DFT results

Task: estimate the r2SCAN+rVV10 result for Zn2CdTe3 [Cc].
Answer: magnetization M 0.00 μB per atom